crystal & space group & method & result \\
\hline
HfNi$_2$Pd$_2$Sb$_4$Zr$_2$ & Pm, #6 & DFT (r2SCAN) & field gradient Vzz (Hf) -13.1 ×10²¹ V/m²; field gradient's asymmetry (Hf) 0.88; quadrupole coupling size (Hf) 1066 MHz; highest NQR line (Hf) 209 MHz \\
intermetallic Hf$_2$Al & P6$_3$/mmc, #194 & DFT (r2SCAN) & field gradient Vzz (Al) 0.70 ×10²¹ V/m²; field gradient's asymmetry (Al) 0.00; quadrupole coupling size (Al) 2.46 MHz; highest NQR line (Al) 0.739 MHz \\